DFT results

trigonal cesium hexafluorotitanate in No. 164, uniaxial ε_[11̄00] = +2.4%, ε⊥ = 0 by PET-OMat-S+D3(BJ) (machine-learned potential) => energy relative to the unstrained structure 1.419 meV per atom, stress along the uniaxial loading direction (positive for tension) 0.970 GPa
orthorhombic silica in No. 33, uniaxial [001] strain of +3.6% by PBEsol => energy relative to the unstrained structure 3.171 meV per atom, stress along the uniaxial loading direction (positive for tension) 2.115 GPa